GaB3N2P2, nanosheet, uniaxially strained in-plane by -2%, normal to a shortest lattice vector by HSEsol (remark: doubtful: the cell may not be fully relaxed) → valence band maximum below the vacuum level 5.88 eV
tetragonal MgPtAu6 (space group I4/mmm) by MACE-MPA-0 (machine-learned potential) (remark: without LO-TO splitting) → highest Γ-point phonon frequency 228 cm^-1